Simulation summary

When adsorbed CHCHCHCHC(C)O on Ir(211) is calculated with rev-vdW-DF2, the nearest-neighbour C_ads–Ir_surf distance is 2.00 Å, the longest C-C bond length in the adsorbate is 1.52 Å and the carbon–oxygen bond length in the adsorbate is 1.22 Å.